Computed values

Compound	Symmetry	Case	Method	Result
orthorhombic IrGdO₃	Imma	-	r2SCAN	cell volume per atom 13.2 Å^3/atom
trigonal Pt₂CoTe₄	P-3m1	-	r2SCAN+rVV10	cell volume per atom 22.9 Å^3/atom
tetragonal Ag₂CaS₂	I4₁/amd	(103) facet	r2SCAN	E_surf 0.55 J/m2
Hg2Zn3O5	Pc	-	r2SCAN+rVV10	calculated bandgap energy 1.09 eV
orthorhombic MnMoP	Pnma	double counting: fixed, bands: r2scan, kelvin: 600	r2SCAN+DMFT at 600 K with a fixed double counting, paramagnetic	charge gap of the paramagnetic DMFT solution 0.0 eV; max. long-lived local moment mz (DMFT, PM phase) 0.88 μB; largest single-axis instantaneous local moment from dynamical mean-field theory 2.12 μB
ZrV2O5	Pmc21	-	r2SCAN+U	calculated bandgap energy 0.90 eV
orthorhombic ZnFe₆Ta₃GeSb	Imm2	double counting: fixed, bands: pbesol, kelvin: 600	PBEsol+DMFT at 600 K with a fixed double counting	share of the density of states projected onto magnetic ions at the poorer gap edge in dynamical mean-field theory (0 if there is no gap or a wide band sets it) 0.00 %
CsRb5Te3	Pnma	-	HSEsol	cell volume per atom 48.5 Å^3/atom
monoclinic AlGaCo	P2/m	-	r2SCAN	crystal density 5.99 g/cc; E_hull (compound itself excluded from the hull) 41 meV per atom; cohesive energy of the solid 4.04 eV atom⁻¹; total DOS at the Fermi energy 0.27 per eV per atom
orthorhombic ordered K₀.₅Na₀.₅Mn₂AsTe	Amm2	-	HSE06	average altermagnetic spin splitting (HSE06) 0.185 eV
cubic AlMnLi₂H₆	Fm-3m	-	r2SCAN	crystal density 2.29 g/cc; cohesive energy of the solid 2.49 eV atom⁻¹
hexagonal Al₃AuMg₂	P6₃/mmc	-	a learned potential, on a structure that the potential relaxed and DFT didn't	MLIP-relaxed volume (no DFT relaxation) 17.65 Å^3/atom; E_f (MLIP energy and geometry, not DFT-relaxed) -0.240 eV atom⁻¹; ML-potential decomposition energy (negative if stable, structure relaxed by the potential and not by DFT) 25 meV per atom